{"compound": "Ga3AlAs2Bi2", "space_group": "Pm", "system": "under biaxial strain of -1% in the (001) plane", "method": "DFT-PBE", "longest Al–neighbour distance in the first coordination sphere [Å]": 2.789, "εzz (z normal to the (001) plane) [%]": 0.593}
{"compound": "Hf4BNS2", "space_group": "P-3m1", "method": "DFT-PBEsol", "density [g/cm^3]": 11.41, "mean nearest-neighbour distance [Å]": 2.370, "length of lattice vector a [Å]": 3.374, "cell parameter along the c axis [Å]": 11.85}
{"compound": "La2AlInGeSi", "space_group": "Imm2", "system": "+1.5% uniaxial strain along [100]", "method": "DFT-PBEsol", "near-Fermi-level density of states (DOS, window half-width ≈ 0.2 eV) [states/eV per atom]": 0.262, "strain energy per atom [meV/atom]": 1.087, "uniaxial stress (+ tensile, − compressive) [GPa]": 1.129}
{"compound": "Pb2SnZrO6", "space_group": "P4/mmm", "method": "SevenNet-0 (machine-learned potential)", "minimum optical phonon frequency ω_min at the Γ point (imaginary modes negative) [cm^-1]": -120.4}